Simulation summary

With r²SCAN, we obtain for La1 Mn1 Ru1 Si2 (space group F222) a N(E) within ~0.4 eV of EF of 0.560 states/eV per atom, a spin polarisation near the Fermi level of -4.45 %, a largest atomic spin magnetic moment of 3.485 Bohr magnetons and an energy relative to the ordered I4̄m2 structure of 35.33 meV atom⁻¹.